Calculated properties

Within PBEsol, Ni$_{4}$O$_{8}$Zn (R$\bar{3}$m) (remark: not the ground state) is found to have a largest local spin magnetic moment μ$_{spin}$ of 1.334 μ_B. Ba$_{5}$CaMg$_{4}$ (P4/mmm) was studied in r2SCAN, where its unit-cell parameter a equals 4.341 Å and its length of lattice vector c equals 23.60 Å. A neutral Vac$_\text{Ce}$ center in CeNiSb$_{2}$ (P4/nmm) (32-atom cell, from the pure elements) was studied in r2SCAN, where its energy of formation equals 3.99 eV. Within PET-MAD-S 1.6 (machine-learned potential), BaCa$_{4}$Sr$_{2}$ (P3m1) is found to have a lowest zone-centre optic mode frequency (negative when imaginary) of 22.23 cm^-1. Within PBEsol, a C$_\text{P}$ center in CoPTa$_{4}$ (I422) (1 in 4) is found to have a substitutional energy of 2.96 eV. A neutral Ca vacancy in CaAuZn3 (C2/c) (30-atom cell) was studied in r2SCAN, where its near-Fermi-level density of states (DOS, window half-width ≈ 0.4 eV) equals 0.391 states/eV per atom. Ta3W3Mo (R3m) was studied in SCAN+rVV10, where its near-Fermi-level density of states (DOS, window half-width ≈ 0.4 eV) equals 0.579 states/eV per atom. A neutral Pd-on-Rh antisite in ZrRhPdAl (I-4m2) (32-atom cell) was studied in PBEsol (remark: doubtful: the average over energy may be far from the value at the Fermi level itself, and can even change the other way), where its near-Fermi-level density of states (DOS, window half-width ≈ 0.4 eV) equals 0.631 states/eV per atom. CuMg$_{2}$Sc (P4mm) was studied in rSCAN, where its formation energy per atom equals -0.12 eV atom⁻¹. The (110) surface of Pd3CuGa2 (P4/mmm) (8.9 Å film) was studied in PBEsol, where its near-Fermi-level density of states (DOS, window half-width ≈ 0.2 eV) equals 0.389 states/eV per atom. the (010) Se$_{3}$Tl$_{2}$Zr surface (P2$_{1}$/m) (8.0 Å film) was studied in PBEsol, where its IP equals 5.35 eV. A neutral Vac$_\text{Ni}$ center (site 1 of 3) in Al$_{3}$CoNi$_{2}$ (P4/mmm) (48-atom cell) was studied in optPBE-vdW (remark: doubtful), where its total magnetization of the cell equals 1.821 μ_B. Within PBEsol, the (100) IrO$_{2}$ surface (P4$_{2}$/mnm) (11.2 Å film) is found to have a mean nearest-neighbor separation of 1.951 Å, a geometric slab thickness excluding atomic radii of 10.89 Å and a minimum distance between any two atoms of 1.939 Å. Within MACE-MPA-0 (machine-learned potential), the (11$\bar{2}$0) O$_{4}$PuSr surface (R$\bar{3}$m) (7.8 Å film) is found to have a surface energy of 0.64 J/m². Within r2SCAN, AuInSn (F$\bar{4}$3m) is found to have a near-Fermi-level density of states (DOS, window half-width ≈ 0.2 eV) of 0.317 states/eV per atom and a mean Fermi speed of 11.32 10⁵ m/s. Within BEEF-vdW, a neutral Ge$_\text{Ir}$ center (site 2 of 3) in Ca$_{2}$Ge$_{3}$Ir$_{4}$Zn (P$\bar{4}$m2) (30-atom cell, from the pure elements) (remark: doubtful: it includes the strain energy of another functional's geometry) is found to have an energy of formation of 2.13 eV.